Calculated properties

Calculations on a Zn atom (neighbours O at 1.99, 2.01, 2.02 and 2.02 Å; H at 1.83 Å; nearest metal Ga at 2.94 Å; 1.83 Å from the defect) at interstitial H (charge 0; as H on metal; nearest metals Zn at 1.7 Å, Zn at 1.8 Å, Zn at 3.0 Å, Zn at 3.1 Å and Zn at 3.3 Å) in amorphous oxide of Ga and Zn in the atomic ratio 1:5 with HSE06 on r²SCAN geometries (remark: a learned potential made the glass; this form is never the stable one in HSE06) yield a s-like net spin within the atom's PAW radius of -0.011 electrons, a p-projected spin density integrated over the atomic PAW sphere of -0.004 electrons and a d-orbital spin population in the atom's PAW sphere of 0.055 electrons.
Calculations on CH₃C on Al/Ir-terminated IrAl(110) with rev-vdW-DF2 yield a smallest bond length between C of the adsorbate and Ir of the surface of 1.97 Å, a C–C bond distance in the adsorbate of 1.48 Å and a length of the longest C-H bond within the adsorbed species of 1.11 Å.